Task: estimate the hybrid DFT (HSE06) result for Sb on Zr's site in HfZrO4 [P-1] (an ordered alloy, with the pure elements as reservoirs) (remark: a hybrid suits this metal reservoir poorly; not checked against measurements).
Answer: E_form (EF at midgap) 7.40 eV, ground-state defect charge for EF − EV = Eg/2 1 e, defect formation energy of the +1 charge state for EF at the valence band edge 4.68 eV and defect formation energy of the -1 charge state for EF at the valence band edge 11.07 eV

Q: What does PBE0-D3(BJ) give for the gas-phase reaction Zr(CH3O)(MeCp)2(CH3) → Zr(CH3O)(MeCp)2 + CH3 (remark: not checked against measurements)?
A: The reaction enthalpy at 298 K is 238.5 kJ mol⁻¹ and the reaction entropy change, ΔSr, at 298 K and 1 bar is 178 J/(mol K).

Task: estimate the rev-vdW-DF2 result for SiClF3* → SiF3* + Cl* on the Si-terminated NiSi2(111) surface.
Answer: r(Si···Cl) of the scissile bond in the transition structure 2.29 Å, abs(ν_imag) at the TS, rigid slab 129 cm-1, net Bader charge of the adsorbate at the transition state -0.41 e and ZPVE correction to the forward barrier height -0.04 eV

Q: What does PBE0-D3(BJ)//ωB97X-D3(BJ) give for the gas-phase dissociation ZrCpMe → ZrCp + CH3 (remark: not checked against measurements; a ground state's spin is unsure)?
A: The bond cleavage energy at 0 K is 2.92 eV.

Q: What does ωB97X-D3(BJ) give for the gas-phase ligand exchange BCl3 + SiH2I2 → BCl2I + SiH2ClI?
A: The interatomic distance R(B-I) of the newly created bond in the first product is 2.11 Å, the Mayer bond order (MBO) of the newly formed B–I bond in the first product is 1.32, the partial atomic charge (Hirshfeld) on B in product 1 is 0.11 e, the distance between the newly bonded Si and Cl atoms in the second product is 2.04 Å, the Mayer bond order of the second product's new silicon–chlorine bond is 1.18 and the q(Si) (Hirshfeld, second product) is 0.30 e.

Q: What does rev-vdW-DF2 give for the reaction cyclo[C(CH)CHCHCHCH]* → cyclo[CCHCHCHCH]* + CH* on Ni-terminated δ-Ni2Si(100) (axes b < a < c) (remark: not checked against measurements)?
A: The reaction energy E_rxn, non-interacting separate adsorbates is 0.91 eV.

Task: estimate the rev-vdW-DF2 on r2SCAN+rVV10 geometries result for one H2 molecule in porous methylated silica glass (SiCOH) containing two CH3 groups per three Si (modeled by Si27C18O45H54) (most favorable site in one cell, center to nearest glass atom 3.03 Å before insertion, shortest contact after insertion 2.82 Å for H–O) (remark: not checked against measurements; the glass is a bond-switching model).
Answer: insertion energy (from the gas phase, negative when bound) -0.08 eV

Task: estimate the detailed balance with unit sticking on rev-vdW-DF2 result for the SiBrCl3 adsorbate on (021)-oriented C49 TiSi2 terminated by its Si plane (lattice constants a < c < b) (remark: this method missed its lab check on binding energies).
Answer: log10 k_des (s⁻¹) at 200 °C 13.1, log10 k_des (s⁻¹) at 300 °C 13.6 and log10 k_des (s⁻¹) at 400 °C 13.9

Q: What does rev-vdW-DF2//r2SCAN+rVV10 give for a full inhibitor layer of C6H6 (bound by C6H6 → C6H5* + ½ H2) on pristine Mo(110) (grafting density 2.6 molecules/nm², 1.54 nm² simulation cell) (remark: r2SCAN+rVV10 missed its lab check on layers' densities and losses)?
A: The layer-averaged reaction energy per molecule is -1.63 eV and the reaction energy for re-adsorption of the most weakly bound molecule is -1.44 eV.

Q: What does DD-r2SCAN give for N on Si's site in beta-Si3N4 [P63/m] (net spin 1 μB at charge -4 and 0 μB at charge -5) (remark: one charge is never the lowest (negative U); the same atoms are lower as another defect; an unsure charge correction)?
A: The mass-weighted atomic displacement between the relaxed -4 and -5 charge states is 3.44 amu^½ Å and the maximum ionic displacement between the -4 and -5 charge states is 0.58 Å.

Task: estimate the rev-vdW-DF2//r2SCAN+rVV10 result for GaMe3 adsorbed on bare α-MoO3(010) (coverage 0.77 per nm², reacted: split into GaCH3 (on O) and C2H6 (unbound), 2 Ga-C bonds opened and 1 C-C bond formed) (remark: not checked against measurements; electrons probably enter the slab's conduction band, so it's sensitive to the cell and method; other products may be lower).
Answer: adsorption energy with surface reaction, referenced to the gas-phase molecule (exothermic negative) -2.07 eV

Task: estimate the DFT (r2SCAN) result for an As dopant on a Si site neighboring a missing O atom in α-quartz SiO2 [P3_221, no. 154] (total magnetic moment 1 μB for q = +2 and 0 μB for q = +1, metastable configuration at q = +2) (remark: one charge would lose its carrier to a band).
Answer: mass-weighted atomic displacement between the relaxed +2 and +1 charge states 2.97 amu^½ Å and maximum ionic displacement between the +2 and +1 charge states 0.29 Å

Q: What does ωB97M(2)//PBE0-D3(BJ) give for the gas-phase reaction GaMe2(OiPr) → GaHMe2 + Me2CO (remark: not checked against measurements; the saddle lies below the separated products)?
A: The Δ‡H at 298 K (one step) is 120.1 kJ mol⁻¹.

Q: What does r2SCAN with semicore states give for a Zn atom (bonded to 4 O at 1.92 to 2.07 Å) in amorphous InGaZnO4 of low density (4.75 g/cm³) (defect-free, quenched sample 7) (remark: such values missed their lab check; a learned potential made the glass)?
A: The ⁶⁷Zn quadrupolar coupling constant C_Q is 46.4 MHz.

Q: What does rev-vdW-DF2 give for the reaction SiH3N(CH3)2* → N(CH3)2* + SiH3* on Si-terminated TiSi(210) (axes b < c < a)?
A: The r(N···Si) of the scissile bond in the transition structure is 2.41 Å, the abs(ν_imag) at the TS, rigid slab is 232 cm-1, the net Bader charge of the adsorbate at the transition state is -0.81 e and the ZPVE correction to the forward barrier height is -0.07 eV.

Task: estimate the CCSD(T)//ωB97X-D3(BJ) result for the gas-phase addition MoOF4 + BCl3 → Mo(BCl2O)ClF4 (remark: not checked against measurements; its basis overbinds saddles with such heavy atoms, so the barrier is probably too low).
Answer: enthalpy of the singlet transition state for step 1 of 2 relative to the separated reactants at 298 K 67.0 kJ mol⁻¹

Task: estimate the LAK on r2SCAN geometries result for an O atom (bonded to 3 Ga; 3.56 Å from the defect) at interstitial H (charge +1; as a hydroxyl; nearest metals Ga at 2.3 Å, Zn at 2.6 Å, Ga at 2.9 Å, In at 3.1 Å and Ga at 3.2 Å) in amorphous oxide with a metal composition of In:Ga:Zn = 2:2:1 (remark: such values missed their lab check; a learned potential made the glass; includes a lasting rearrangement of the glass).
Answer: ¹⁷O quadrupole coupling constant (C_Q) 5.51 MHz

Task: estimate the DD-r2SCAN + one-dimensional multiphonon theory with HSE06 coupling result for an O interstitial defect in wurtzite GaN [P6_3mc, no. 186] (total magnetic moment 1 μB for q = -1 and 0 μB for q = -2, metastable configuration at q = -2) (remark: one charge is never the lowest (negative U); from an extrapolated curve; other routes probably dominate; depends on where the coupling is taken; such values missed their lab check badly, and real capture can be far faster).
Answer: hole-capture cross section of the -2 charge state at 300 K, direct multiphonon process 1.2e-21 cm²

Q: What does DFT (PBEsol) give for monoclinic (P21/c) ZrO2 with In on 6.25% of the cation sites and Ta on 6.25% of the cation sites (stress-free, one quasi-random Zr28In2Ta2O64 cell) (remark: not checked against measurements)?
A: The E − E_Pca2_1 is -45.7 meV per formula unit.

Q: What does r2SCAN-D4//ωB97X-D3(BJ) give for the gas-phase dissociative electron attachment e⁻ + IrCp(CNMe) → IrCp + CNMe⁻ (as loosely held pieces) (CNMe: methyl isocyanide) (remark: not checked against measurements; a ground state's spin is unsure)?
A: The thermodynamic energy threshold E_thr at 0 K is 3.33 eV.

Q: What does DFT (r2SCAN) give for decohesion at a (111) layer of interstitial hydrogen atoms in cubic Ir [Fm-3m, no. 225] (1 H per 4 primitive in-plane unit cells (planar density 3.91 × 10¹⁴ cm⁻²), electrically neutral cell, fracture plane between layers 2.22 Å apart, H inside the crystal before fracture)?
A: The H Bader charge is -0.01 e, the minimum H-Ir distance is 1.965 Å and the length increase ΔL perpendicular to the sheet is 0.09 Å.

Q: What does LAK + Boltzmann transport with a constant mean free path give for hexagonal NiPdP [P-62m, no. 189] (after r2SCAN structural relaxation) (remark: not checked against measurements)?
A: The three-axis average of the transverse orbital MR at a field-mean free path product of 100 T nm is 1.8 %, the three-axis average of the transverse orbital MR at a field-mean free path product of 1000 T nm is 47 %, the longitudinal orbital MR (three-axis average, field × mean free path = 100 T nm) is 0.91 % and the longitudinal orbital MR (three-axis average, field × mean free path = 1000 T nm) is 20 %.

Q: What does optB88-vdW//rev-vdW-DF2 give for the reaction Ti(C2H4)Br3* → TiBr3* + C2H4* on Al-terminated Al3Ti(110) (remark: this method puts whole depositions too far uphill; the program warned about an electronic state)?
A: The reaction energy E_rxn, non-interacting separate adsorbates is 0.39 eV.

Task: estimate the harmonic transition-state theory on optB88-vdW//rev-vdW-DF2 result for the bond scission of adsorbed SiCl2OH that gives SiCl2* and OH* on the Si-terminated (110) surface of Mo3Si (remark: the same calculation in rev-vdW-DF2 missed its lab check on barriers).
Answer: base-10 logarithm of the forward reaction rate constant in s⁻¹ at 200 °C 5.5, base-10 logarithm of the forward reaction rate constant in s⁻¹ at 300 °C 6.8, base-10 logarithm of the forward reaction rate constant in s⁻¹ at 400 °C 7.6 and log10 of the reverse rate constant in s⁻¹ at 300 °C, per site at unit coverages 9.7

Q: What does DFT (PBEsol) give for the bcc Ta(110) / fcc Al(111) junction (listed from the bottom up, matched at 5:6 surface cells, strained by up to 2.3%, each crystal's close-packed rows turned from the last one's by 19°) (remark: the same calculation in r2SCAN missed its lab check; an idealized interface)?
A: The work of adhesion between the lower Ta and the upper Al is 3.55 J/m^2.

Q: What does hybrid DFT (HSE06) give for an In dangling bond (backed by two As and one O) with added F near the interface of HfO2 on In-terminated InAs(001) (depth 0.2 Å in InAs from interface 1, upper cation-terminated InAs(001)/HfO2 interface) (remark: one site in one model; the site was built around H, so may be tight; a lower structure may be missing; the passivant also bonds to other atoms; not checked against measurements)?
A: The ΔE(passivation) with F2 molecules as the source or sink of atoms, for εF at midgap in InAs (negative values exothermic) is -3.25 eV and the passivation reaction energy (negative if exothermic) from HF, releasing 1/2 H2 (Fermi level at mid-gap of InAs) is -0.35 eV.

Task: estimate the r2SCAN+rVV10 result for wurtzite AlN with Sc on 25% of the cation sites, with the dopants filling whole columns along c (stress-free, Al36Sc12N48 cell, lowest unconstrained path found for polarization reversal in 48 formula units).
Answer: volume per cation at the transition state 22.69 Å³, axial ratio c/a at the transition state 1.541 and theoretical VBM–CBM gap (at the transition state) 3.1 eV

Task: estimate the DFT (PBEsol) result for the band of the Si-O stretch of O bonded to Si and two Zn (one mode per cell) at the reacting site after the step O-H* + SiMe3(NMe2) → O-SiMe3* + HNMe2 on hydroxylated (0001)-oriented wurtzite ZnO surface with 5.6 × 10¹⁴ bridging OH/cm² (in-plane cell area of 1.1 nm²) (remark: the slab has an unscreened polarization field; the product may have lower forms).
Answer: bond length averaged over the stretching bonds 1.643 Å

Task: estimate the optB88-vdW//rev-vdW-DF2 result for Al(CH3CH(CH2)CH3)2(acac) adsorbed on Al-terminated θ-CuAl2(001) (acac: acetylacetonate) (remark: the same calculation in rev-vdW-DF2 missed its lab check on binding energies).
Answer: adsorption free energy in the harmonic approximation at 200 °C and 10 Pa -0.64 eV, adsorption free energy in the harmonic approximation at 300 °C and 10 Pa -0.29 eV and adsorption free energy in the harmonic approximation at 400 °C and 10 Pa 0.06 eV

Q: What does r2SCAN+rVV10 give for the etch step (*Ge)(*GeH)(*Si)SiH + Cl2(g) → (*Ge)(*Si)SiHCl + *GeHCl (Cl2 breaking the Si-Ge dimer bond) on Si0.5Ge0.5(100)-(2×1) surface, each dimer atom capped by one H (Si site, starting bonds (Å): H 1.49, Si 2.36, Ge 2.40, Ge 2.45, cell 1.22 nm²) (remark: this method missed its lab check on barriers; a lower path may exist; one random arrangement of the alloy)?
A: The activation energy from the adsorbed state is 0.29 eV, the saddle-point energy relative to the separated reactants is 0.03 eV, the activation barrier in the reverse direction is 3.31 eV and the overall barrier (largest rise from any state to a later one) is 0.29 eV.

Q: What does HSE06-D3//r2SCAN+rVV10 give for CF3COOH adsorbate on a hydroxylated monoclinic HfO2(-111) surface with terminal and bridging OH coverages of 2.3 and 2.3 per nm², respectively (coverage 0.76 per nm², reacted: split into C2O2F3 (on Hf) and H (on O), 1 O-H bond opened) (remark: not checked against measurements; other products may be lower)?
A: The adsorption energy with surface reaction, referenced to the gas-phase molecule (exothermic negative) is -2.57 eV.

Task: estimate the harmonic transition-state theory on rev-vdW-DF2 result for the bond scission of adsorbed CCHCHCHCC that gives CHCHCHC* and C2* on the Al-terminated (100) surface of RuAl (remark: this method missed its lab check on barriers).
Answer: base-10 logarithm of the forward reaction rate constant in s⁻¹ at 200 °C 4.9, base-10 logarithm of the forward reaction rate constant in s⁻¹ at 300 °C 6.5, base-10 logarithm of the forward reaction rate constant in s⁻¹ at 400 °C 7.6 and log10 of the reverse rate constant in s⁻¹ at 300 °C, per site at unit coverages 10.2